DFT results

AgMg₅ [No. 189] / MACE-MPA-0 (machine-learned potential) / highest zone-centre vibration of the computed cell: 250.4 cm⁻¹
Ta3Sn [Pm-3n] / PET-OMat-S (machine-learned potential) / highest zone-centre vibration of the computed cell: 197.4 cm⁻¹
Mg4S2SeTe [Cm] / r2SCAN / highest zone-centre vibration of the computed cell: 330.6 cm⁻¹
RbKPdCl₄ [No. 47] / vdW-DF2 / highest zone-centre vibration of the computed cell: 284.9 cm⁻¹
BaSrAsBr [No. 160] / r2SCAN / highest zone-centre vibration of the computed cell: 154.8 cm⁻¹
HgBe₃STe₃ [No. 38] / MACE-MPA-0 (machine-learned potential) / highest zone-centre vibration of the computed cell: 509.4 cm⁻¹
ordered LaPdZn₀.₅Hg₀.₅Ga₂ [No. 21] / PET-OMat-S (machine-learned potential) / highest zone-centre vibration of the computed cell: 222.8 cm⁻¹
Cu₂ZnGeTe₂Se₂ [No. 1] / PBEsol / highest zone-centre vibration of the computed cell: 236.5 cm⁻¹ / energy of mixing from Cu2ZnGeTe4 and Cu2ZnGeSe4 in the I-4 structure: 10.09 meV/atom
Mg4SeTe3 [Pmn21] / HSE06 / highest zone-centre vibration of the computed cell: 288.1 cm⁻¹
MgZn₂Sn₃O₆ [No. 42] / PBEsol / highest zone-centre vibration of the computed cell: 603.4 cm⁻¹ / energy of mixing from MgSnO2 and ZnSnO2 in the I4mm structure: 6.930 meV/atom
MgCd5S4TeSe [Cm] / HSE06 / highest zone-centre vibration of the computed cell: 313.7 cm⁻¹ / energy of mixing from MgCd5S4Te2 and MgCd5S4Se2 in the Cm structure: 4.578 meV/atom
Fr₃HBrCl [No. 12] / r2SCAN / highest zone-centre vibration of the computed cell: 538.5 cm⁻¹ / energy of mixing from Fr3HCl2 and Fr3HBr2 in the P-3m1 structure: 2.798 meV/atom
TaNi₂Al [No. 71] / MACE-MPA-0 (machine-learned potential) / highest zone-centre vibration of the computed cell: 290.2 cm⁻¹
lead(II) chloride [No. 225] / PBEsol / highest zone-centre vibration of the computed cell: 177.1 cm⁻¹
Pd₃Cd [No. 166] / PET-MAD-S 1.6 (machine-learned potential) / highest zone-centre vibration of the computed cell: 202.8 cm⁻¹
AcCuF₆ [No. 12], at 2.5 GPa / r2SCAN / highest zone-centre vibration of the computed cell: 593.0 cm⁻¹ / largest spin moment on one atom: 1.230 μB